DFT results

[r²SCAN] Tl₂ScAlF₈ (space group I4/mmm, no. 139) (remark: doubtful: the cell and its end members may not have kept one structure): alloy formation enthalpy from the P4/mmm parent compounds TlAlF₄ and TlScF₄ = -9.232 meV per atom